## Ru (0001), bare, iodoethane adsorbed, cell footprint 1.01 nm², gas pressure set to 10 Pa
transition-state theory on optB88-vdW//r2SCAN+rVV10 results
remark: not checked against measurements
log10 of the equilibrium fractional coverage by the intact molecule, ignoring reactions (250 °C): -0.1

## amorphous SiO2 with 4.1 OH per nm², HfCl4 adsorbed on a full inhibitor layer of HCOOH (bound by HCOOH + OH* → CHO2* + H2O; 4.1 per nm²), less one molecule per cell,, 1.45 nm² cell, gas at 10 Pa
transition-state theory on rev-vdW-DF2//r2SCAN+rVV10 results
remark: not checked against measurements; one patch of a glass that a learned potential made; the slab has a lower form; with estimated vibrations
log10 of the equilibrium fractional coverage by the intact molecule, ignoring reactions (250 °C): -5.1

## amorphous Si3N4 surface with 4.3 NH2 nm⁻² and 4.3 NH nm⁻², hexanethiol adsorbed, cell footprint 1.16 nm², gas pressure set to 10 Pa
transition-state theory on optB88-vdW//r2SCAN+rVV10 results
remark: not checked against measurements; one patch of a glass that a learned potential made; the slab has a lower form
log10 of the equilibrium fractional coverage by the intact molecule, ignoring reactions (250 °C): -4.6

## a-Al2O3 with a surface OH coverage of 7.2 per nm², tricarbonyl(trimethylenemethane)ruthenium adsorbed on a full inhibitor layer of ethanol (bound by EtOH + OH* → C2H5O* + H2O; 5.4 per nm²), cell footprint 1.11 nm², gas pressure set to 10 Pa
transition-state theory on optB88-vdW//r2SCAN+rVV10 results
remark: not checked against measurements; one patch of a glass that a learned potential made; the slab has a lower form; with estimated vibrations
log10 of the equilibrium fractional coverage by the intact molecule, ignoring reactions (250 °C): -7.2

## bare Mo(110), dicarbonyl(methylcyclopentadienyl)(nitrosyl)molybdenum adsorbed on a full inhibitor layer of (dimethylamino)trimethylsilane (bound by SiMe3(NMe2) → SiC5H14N* + ½ H2; 2.0 per nm²), less one molecule per cell,, 1.54 nm² cell, gas at 10 Pa
transition-state theory on r2SCAN+rVV10 results
remark: not checked against measurements; the adsorbed molecule has taken so much charge that it has all but reacted; with estimated vibrations
log10 of the equilibrium fractional coverage by the intact molecule, ignoring reactions (250 °C): 0.0

## W (110), bare, HfI4 adsorbed on a full inhibitor layer of butanethiol (bound by BuSH → C4H9* + S* + ½ H2; 2.7 per nm²), cell footprint 1.48 nm², gas pressure set to 10 Pa
transition-state theory on rev-vdW-DF2//r2SCAN+rVV10 results
remark: not checked against measurements; with estimated vibrations
log10 of the equilibrium fractional coverage by the intact molecule, ignoring reactions (250 °C): -9.0

## Cu (111), bare, bis(cyclopentadienyl)cobalt adsorbed on a full inhibitor layer of butanethiol (bound by BuSH → C4H9S* + ½ H2; 6.1 per nm²), cell footprint 1.48 nm², gas pressure set to 10 Pa
transition-state theory on r2SCAN+rVV10 results
remark: not checked against measurements; with estimated vibrations
log10 of the equilibrium fractional coverage by the intact molecule, ignoring reactions (250 °C): -10.2

## bare TiN(100), MoOCl4 adsorbed, 1.16 nm² cell, gas at 10 Pa
transition-state theory on optB88-vdW//r2SCAN+rVV10 results
remark: not checked against measurements; the adsorbed molecule has a nearly broken bond
log10 of the equilibrium fractional coverage by the intact molecule, ignoring reactions (250 °C): 0.0